First-principles data

InGaF6 (R-3), (11-20) surface, 10.3 Å film | r²SCAN+D3(BJ)-ATM | electron affinity (EA) 5.9 eV
La8P3NTe4 (R-3m), neutral La vacancy (next to 3 P and 3 Te), 32-atom cell | r²SCAN+SOC | density of electronic states g(E) within roughly 0.4 eV on either side of the Fermi level 0.347 states/eV per atom
Ba2 La1 O6 Zr1 (C2/m, no. 12), neutral vacant Ba site (Va_Ba), vs. pure elements, 30 atoms/cell | r²SCAN+SOC (remark: doubtful: it includes the strain energy of another functional's geometry) | E_form 7.5 eV
Mn1 Rh2 S4 (I41/amd, no. 141), Rh-site Pt (Pt_Rh), substituted fraction x = 1/8 | DFT (LDA) (remark: doubtful: it includes the strain energy of another functional's geometry) | substitutional energy 0.8 eV
Pd6 Sn2 Te1 (P-62m, no. 189) | HISS | density of electronic states g(E) within roughly 0.4 eV on either side of the Fermi level 0.294 states/eV per atom
Mg5YPt (Cmcm), Ca substituting for Mg (10-fold site), 1 in 30 | hybrid DFT (HSE06) | density of electronic states g(E) within roughly 0.4 eV on either side of the Fermi level 0.410 states/eV per atom
Sc6C2Bi3 (I4/mmm), (101) surface, 8.7 Å film | DFT (LDA) (remark: doubtful: it includes the strain energy of another functional's geometry) | surface energy σ 1.1 J/m²
Ge1 S1 Y1 (I4/mmm, no. 139), Ge-site Bi (Bi_Ge), substituted fraction x = 1/10 | DFT (PBEsol) | density of electronic states g(E) within roughly 0.4 eV on either side of the Fermi level 0.350 states/eV per atom
Al1 Rb1 S2 (Ama2, no. 40) | N12 | effective mass of electrons 0.39 m_e
N4 V3 W3 (P4mm, no. 99), (110)-oriented surface, 8.2 Å slab | DFT (r2SCAN) | density of electronic states g(E) within roughly 0.2 eV on either side of the Fermi level 0.649 states/eV per atom
As1 Nb1 P1 Ta1 (Cm, no. 8) | PET-MAD-S 1.6 (machine-learned potential) | mean atomic volume 17 A^3/atom
Rb2HfCl6, (10-11) film, about 12 Å thick ({111} on the underlying cubic axes), with K for the outermost Rb | DFT (r2SCAN) (remark: doubtful: the cells may differ in a second way, such as a distortion that only some of them made, so their differences needn't come from the stated change) | electron affinity (EA) 2.8 eV
CrGeO4 (I41md) | DFT (LDA) | net spin moment 0.3 μB per atom
Si2 Ta1 (P3112, no. 151), Si-site W (W_Si), substituted fraction x = 1/18 | OFR2 (remark: doubtful: it includes the strain energy of another functional's geometry) | substitutional energy 2.4 eV
Lu2 Te3 (Fddd, no. 70) | SG4 | calculated minimum vertical band gap 0.502 eV
Ge1 Sc1 Zr1 (P4/nmm, no. 129) | GAM | calculated band-gap energy 0.0 eV